Calculated properties

At the HSE06 + one-dimensional multiphonon theory level, a pair made of a Se substitutional and an Au substitutional in diamond cubic Si (N↑ − N↓ equivalent to 2 μB at q = +1 and 1 μB at q = 0) (remark: the spin is unsure; from an extrapolated curve; other routes probably dominate; such values missed their lab check badly, and real capture can be far faster) shows an electron capture cross section by direct multiphonon emission at 300 K for the defect in charge state +1 of 2.2e-21 cm², an electron capture cross section by direct multiphonon emission at 150 K for the defect in charge state +1 of 2.5e-24 cm², an electron capture cross section by direct multiphonon emission at 450 K for the defect in charge state +1 of 6.3e-20 cm², an electron capture coefficient C_n at 300 K by direct multiphonon capture, initial charge state +1 of 4.5e-14 cm³/s and a thermal activation energy of σ_n near 300 K, electron capture at q = +1 of 0.24 eV. According to r²SCAN molecular dynamics, the recoil ejection of In from the surface of bare (110)-oriented InAs surface (In sitting 0.72 Å below the top atom, 3-fold coordinated to substrate As, kicked straight out along the normal, lateral cell area 1.57 nm², 0 K) (remark: not checked against measurements) has a threshold recoil energy of 6.19 eV and a ratio of threshold recoil energy to frozen-atom removal energy of 1.13. According to harmonic transition-state theory on rev-vdW-DF2, dissociation of adsorbed Al(CH₃)₂Br into Al(CH₃)₂* and Br* on Al-terminated ZrAl₃(110) (D0₂₃ structure) (remark: this method missed its lab check on barriers) has a log10 of the forward rate constant in s⁻¹ at 200 °C of 12.0, a log10 of the forward rate constant in s⁻¹ at 300 °C of 12.0, a log10 of the forward rate constant in s⁻¹ at 400 °C of 12.1, a log10 of the site-normalized backward rate constant in s⁻¹ at unit coverages, 300 °C of 11.3 and a log10 of the reactive uptake coefficient per gas-surface collision at T = 300 °C of 0.0. At the r²SCAN on HSE06 geometries level, B on N's site next to Si on B's site in h-BN in P63/mmc (at the measured lattice, charge 0, spin 1/2, about Cs symmetry, nucleus: N with 3 B at 1.43 to 1.46 Å, 2.73 Å from the atom with the most spin, mean of 2 alike) (remark: in a test radical the isotropic part was over 25% off the all-electron value) shows an isotropic ¹⁴N hfcc of 0.57 MHz and a ¹⁴N dipolar HFCC A_dip (A∥ = A_iso + 2A_dip) of 0.92 MHz.